Q: What does AM05 give for WUB$_4$ in Cmmm, No. 65 (remark: doubtful)?
A: The largest spin moment on one atom is 0.409 μB.